DFT results

crystal & symmetry & case & functional & remark & E_sol at the solubility limit [eV] & ΔV [Å³ per solute atom] \\
\hline
PtTe2 & P-3m1 & dilute Sn solute & r2SCAN+rVV10 & it replaces Te & 0.27 & -1.3 \\
ordered Zr0.25Ti0.75N & Pm-3m & isolated Al impurity & r2SCAN meta-GGA & it replaces Zr & 0.40 & -9.0 \\